tetragonal Heusler FeRh2Sn(100) surface, t_film = 6.1 Å / r²SCAN / average nearest-neighbor distance 2.632 angstrom / separation of the film's two opposite outermost atomic planes 4.589 angstrom / shortest interatomic distance 2.574 angstrom
Tl2PdHgCl6 (#12) / rSCAN (remark: doubtful: it includes the strain energy of another functional's geometry) / formation enthalpy -0.90 eV atom⁻¹
YAu(100) surface (#63), t_film = 11.1 Å / r2SCAN+SOC / surface energy per unit area 1.25 J/m^2
Rb2As3 (#69), neutral rubidium vacancy defect (10-fold site), calculated in a cell of 30 atoms / WC (remark: doubtful) / total spin magnetic moment of the cell 0.231 Bohr magnetons / maximum local spin moment 0.039 Bohr magnetons
SrCaB4C4 (#97) / HLE17 / orientationally averaged effective hole mass (harmonic average) 0.548 m₀
SrPdP (#187) / r2SCAN+D3(BJ)-ATM+SOC / average DOS within approximately ±0.2 eV of the Fermi level 0.433 states/eV per atom / average Fermi velocity 6.176 10⁵ m/s
La2Sb(110) surface (#62), t_film = 8.1 Å / HSE / calculated band gap Eg 0.00 eV [experiment: bulk La2Sb (I4/mmm): band gap = 0 eV (a metal, no gap)]
SrCaU2O8 (#10) / r²SCAN / calculated band gap Eg 2.33 eV